Simulation summary

At the WC level, ScPtNiGa (No. 186) (remark: doubtful: it includes the strain energy of another functional's geometry) shows a formation enthalpy of -0.8 eV/atom.
At the SevenNet-l3i5 (machine-learned potential) level, Nb5W4Ta (No. 123) shows a formation enthalpy of -0.1 eV/atom.
At the PET-OMAD-S (machine-learned potential) level, CdAg3 (C2/m) shows a formation enthalpy of 0.0 eV/atom.
At the r²SCAN-L level, CrMoPt6 (No. 187) shows a formation enthalpy of -0.2 eV/atom.